| formula | space group | case | theory | remark | substitution energy [eV] |
|---|---|---|---|---|---|
| C15 ScNi2 | - | Al-for-Ni substitution (AlNi), 1 in every 16 substituted | MACE-MPA-0 (machine-learned potential) | - | -0.33 |
| InGa4As5 | Cm | C-for-As substitution (CAs) (site 2 of 5), 1 in every 15 substituted | PET-MAD-S 1.6 (machine-learned potential) | - | 2.23 |
| Li2RhPtGa4 | R-3m | Sn-for-Ga substitution (SnGa) (14-fold site), +2% biaxial strain in the (0001) plane (cubic {111}), 1 in 16 substituted | DFT-PBEsol | doubtful: it includes the strain energy of another functional's geometry | 0.16 |
| TaNbN2 | P-6 | C-for-N substitution (CN) (next to 2 Nb and 3 Ta), 1 in every 18 substituted | DFT-PBE | doubtful: it includes the strain energy of another functional's geometry | 1.47 |